compound, symmetry, case, theory, position of the first maximum in the first derivative of the HSE06 N K-edge XAS spectrum [eV], HSE06 position of the first N K-edge XANES peak [eV], HSE06 absorption cross section at the first N K-edge peak [Mb], photon energy of the most intense N 1s NEXAFS resonance in HSE06 [eV]
LiNO3 (lithium nitrate), "R-3c, rhombohedral", "element: N, hole: whole", "HSE06, with a whole hole", 403.9, 404.3, 6.318, 404.3